Computed values

Crystal; Symmetry; Case; Theory; Calculated band gap [eV]
Zr₄TaN₄; I4/m, No. 87; +3% (001) biaxial strain; r²SCAN; 0.00
Sn2Hg3Se2Te3; Imm2; -; r²SCAN; 0.00
Hf₂O₃ (hafnium sesquioxide); C2/m, No. 12; uniaxial strain ∥ [010]: +0.75%; HSE; 0.00
CaPt₂AlSn; P4/nmm, No. 129; uniaxial strain ∥ [110]: +2%; WC; 0.00